{"formula": "Na2Ni(NH3)2(NH2)4", "sg": "I4/m, No. 87", "xc": "r2SCAN+rVV10 shifted to the HSE06 gap", "photon energy hν at the 1 per micron onset of direct absorption [eV]": 3.96, "calculated blueshift of the absorption onset from the bandgap [eV]": 0.36, "photon energy hν at the 10 per micron onset of direct absorption [eV]": 5.57, "direct contribution to the absorption coefficient at 589 nm [per μm]": 0.00, "ideal solar cell efficiency for a 0.5 μm thick absorber with direct absorption only [%]": 0.1}
{"formula": "PbFe2Cl8", "sg": "C2/m, No. 12", "xc": "r2SCAN+U+rVV10", "Curie–Weiss temperature [K]": -58}
{"formula": "Ag2Au9Ga", "sg": "P4/mmm", "xc": "r²SCAN", "avg. Im ε_inter for λ from 800 to 2500 nm": 27}
{"formula": "Sr2NiAuAs2", "sg": "P-6m2, No. 187", "xc": "r²SCAN", "Au–As nearest-neighbor distance [Å]": 2.47, "Ni–As nearest-neighbor distance [Å]": 2.47, "Sr–Ni nearest-neighbor distance [Å]": 3.24}
{"formula": "Rb2NiTiS4", "sg": "P-1, No. 2", "xc": "r2SCAN+rVV10", "hole eff. mass (12° from bc-plane normal) [m_e]": 13, "hole effective mass mh* at 4° from [010] [m_e]": 23}
{"formula": "Ti4Ni4Si7", "sg": "I4/mmm", "xc": "r²SCAN", "incompressibility [GPa]": 184}
{"formula": "Hf2VZn", "sg": "P4/mmm, No. 123", "xc": "r²SCAN", "V/N [Å^3/atom]": 18.3}
{"formula": "Y2Ni4CuGe3", "sg": "P-4m2", "xc": "r²SCAN", "G [GPa]": 40.0, "elastic modulus [GPa]": 109, "lateral contraction ratio ν": 0.37, "density ρ [g cm⁻³]": 7.42, "inverse volume compressibility [GPa]": 134, "A^U": 1.6}
{"formula": "C28H38Cl2Cu2N2P2PtS2", "sg": "P-1", "xc": "r2SCAN+rVV10", "calculated smallest direct gap [eV]": 2.68, "calculated fundamental gap including spin–orbit effects [eV]": 2.51}
{"formula": "YNi5B2", "sg": "Immm", "xc": "r²SCAN", "elastic tensor component C11 [GPa]": 275, "elastic tensor component C12 [GPa]": 157, "elastic tensor component C13 [GPa]": 151, "elastic tensor component C22 [GPa]": 346, "elastic tensor component C23 [GPa]": 117, "elastic tensor component C33 [GPa]": 292}
{"formula": "RbMnP3O9", "sg": "R3, No. 146", "xc": "HSE06", "calculated Eg [eV]": 5.29}
{"formula": "Y3Al2", "sg": "I4/mcm, No. 140", "xc": "r²SCAN", "Al–Al nearest-neighbor distance [Å]": 2.76, "Y–Al nearest-neighbor distance [Å]": 2.97}
{"formula": "WPt2Zn", "sg": "P4/mmm, No. 123", "xc": "r²SCAN", "plasma energy ħω_p [eV]": 5.96, "vF,rms [×10⁵ m/s]": 6.53, "interconnect figure of merit ρλ [×10⁻¹⁶ Ω m²]": 10.5, "smallest intraband plasma frequency [eV]": 5.18, "maximum plasma frequency [eV]": 6.31, "ρλ product along the best axis [×10⁻¹⁶ Ω m²]": 9.42}
{"formula": "Ba3Pd4Al4", "sg": "Cmcm, No. 63", "xc": "r²SCAN", "Ba 5d partial density of states at the Fermi level per eV per Ba atom": 0.58, "Pd 4d partial density of states at the Fermi level per eV per Pd atom": 0.17, "Al 3p partial density of states at the Fermi level per eV per Al atom": 0.58}
{"formula": "half-Heusler TiIrSn", "xc": "r²SCAN", "Sn 5p orbital occupancy per atom": 2.9, "centre of gravity of the occupied Sn 5p states with respect to the Fermi energy [eV]": -2.99}
{"formula": "BaF3", "sg": "R-3m, No. 166", "xc": "r²SCAN", "average atomic basin volume of barium from Bader analysis [Å3]": 22.0, "average atomic basin volume of fluorine from Bader analysis [Å3]": 12.8}